Calculated properties

- B2 MgAg (Pm-3m), +2.4% biaxial strain in the (110) plane: PBEsol density 6.008 g/cm³, mean distance to the nearest neighbour 2.836 Å, shortest distance from Mg to its first shell of neighbours 2.836 Å, longest distance from Mg to its first shell of neighbours 2.912 Å, strain normal to the (110) plane -1.654 % [experimental value: unstrained MgAg (beta', Pm-3m): density = 6.033 g/cm³ (single crystal, 300 K)]
- YKO₂ (R3̄m, No. 166): PBEsol density 4.219 g/cm³, mean distance to the nearest neighbour 2.411 Å, lattice constant a 3.437 Å, lattice constant c 18.46 Å, mean distance from the O site to its 3 nearest neighbours 2.292 Å [experimental value: a = 3.47, c = 18.6 Å (α-NaFeO2 type)]
- half-Heusler PtHfGe, ε_[001] = +0.8%, uniaxial: PBEsol density 12.95 g/cm³, mean distance to the nearest neighbour 2.649 Å, shortest distance from Pt to its first shell of neighbours 2.649 Å, longest distance from Pt to its first shell of neighbours 2.649 Å, mean transverse strain -0.293 %
- InGaBP₃ (P3m1, No. 156): PBEsol density 4.250 g/cm³, mean distance to the nearest neighbour 2.196 Å, lattice constant a 3.726 Å, lattice constant c 9.371 Å, mean distance from the In site to its 4 nearest neighbours 2.452 Å
- SnGeO4 (I41md): PBEsol density 6.518 g/cm³, mean distance to the nearest neighbour 1.914 Å, lattice constant a 6.528 Å, lattice constant c 6.106 Å, mean distance from Sn to its 6 nearest neighbours 2.047 Å, mean distance from Ge to its 6 nearest neighbours 1.930 Å
- Ta₂PbO₆ (P3̄1m, No. 162): PBEsol density 8.522 g/cm³, mean distance to the nearest neighbour 2.053 Å, lattice constant a 5.322 Å, lattice constant c 5.282 Å, mean distance from the Ta site to its 6 nearest neighbours 1.991 Å
- RuVNbC (P6̄m2, No. 187): r2SCAN density 8.487 g/cm³, mean distance to the nearest neighbour 2.231 Å, lattice constant a 2.961 Å, lattice constant c 13.24 Å, mean distance from the V site to its 3 nearest neighbours 2.020 Å
- Sb2GaP2As (I-4m2): PBEsol density 4.877 g/cm³, mean distance to the nearest neighbour 2.519 Å, lattice constant a 3.850 Å, lattice constant c 20.68 Å, mean distance from the Sb site to its 4 nearest neighbours 2.712 Å
- B4C3 (R-3m): PBEsol density 2.997 g/cm³, mean distance to the nearest neighbour 1.613 Å, lattice constant a 2.704 Å, lattice constant c 20.80 Å, mean distance from the B site to its 4 nearest neighbours 1.684 Å
- Ti2CN (P-6m2): PBEsol density 4.468 g/cm³, mean distance to the nearest neighbour 2.033 Å, lattice constant a 3.522 Å, lattice constant c 4.212 Å, mean distance from the Ti site to its 4 nearest neighbours 2.052 Å
- In₂AgLiTe₄ (I4̄, No. 82): PBEsol density 5.432 g/cm³, mean distance to the nearest neighbour 2.745 Å, lattice constant a 6.422 Å, lattice constant c 12.67 Å, mean distance from Ag to its 4 nearest neighbours 2.749 Å, mean distance from Li to its 4 nearest neighbours 2.722 Å
- BNO₄ (I4̄, No. 82): PBEsol density 3.064 g/cm³, mean distance to the nearest neighbour 1.392 Å, lattice constant a 4.005 Å, lattice constant c 6.000 Å, mean distance from the N site to its 4 nearest neighbours 1.375 Å